O5SiW(101) surface [Pnma] by DFT (r2SCAN) => surface energy γ 1.16 J m⁻²
cubic SbTi3(310) surface by DFT (r2SCAN) => surface energy γ 1.66 J m⁻²
AsK2Te3Tl(100) surface [P213] by r²SCAN+rVV10 => surface energy γ 0.28 J m⁻²
NZr2(110) surface [P42/mnm] by DFT (PBEsol) => surface energy γ 2.24 J m⁻²